[RPBE//rev-vdW-DF2] CH3C adlayer on the Mo/Si-terminated (110) surface of tetragonal MoSi2, periodic surface cell of 1.25 square nanometres (remark: not checked against measurements; the surface itself rearranges; at best metastable in rev-vdW-DF2; a forced packing, past saturation): ΔEf per adsorbate at 11.2 nm^-2 vs. CH4(g) and H2(g), mean = 3.69 eV
[RPBE//rev-vdW-DF2] CH3C adsorbed on Mo(110), periodic surface cell of 1.12 square nanometres: ΔEf per adsorbate at 0.9 nm^-2 vs. CH4(g) and H2(g), mean = 1.35 eV, ΔEf per adsorbate at 1.8 nm^-2 vs. CH4(g) and H2(g), mean = 1.33 eV, ΔEf per adsorbate at 3.6 nm^-2 vs. CH4(g) and H2(g), mean = 1.32 eV, ΔEf per adsorbate at 5.3 nm^-2 vs. CH4(g) and H2(g), mean = 1.52 eV, ΔEf per adsorbate at 7.1 nm^-2 vs. CH4(g) and H2(g), mean = 1.65 eV, ΔEf per adsorbate at 8.0 nm^-2 vs. CH4(g) and H2(g), mean = 1.84 eV
[rev-vdW-DF2] CH3C adsorbed on Ru(10-11), periodic surface cell of 0.93 square nanometres (remark: a forced packing, past saturation): ΔEf per adsorbate at 11.9 nm^-2 vs. CH4(g) and H2(g), mean = 1.68 eV
[optB88-vdW//rev-vdW-DF2] adsorbed layer of N atoms on Si-terminated C54-TiSi2(111), periodic surface cell of 1.36 square nanometres (remark: not checked against measurements; the surface itself rearranges): average formation energy per adsorbate at a coverage of 17.6 nm⁻², relative to gas-phase N2 = -1.30 eV, average formation energy per adsorbate at a coverage of 20.6 nm⁻², relative to gas-phase N2 = -1.29 eV
[RPBE//rev-vdW-DF2] layer of P adatoms on the (211) surface of Rh, periodic surface cell of 1.07 square nanometres: ΔEf per adsorbate at 13.1 nm^-2 vs. PH3(g) and H2(g), mean = -1.08 eV